## Cu12Sn3Sb (space group Pmm2)
PET-OMat-S (machine-learned potential) results
bulk modulus B: 100 GPa

## In3Ga2P5 (space group R3m), (0001)-plane biaxial strain: -3%
LDA results
electron band mass: 0.07 m0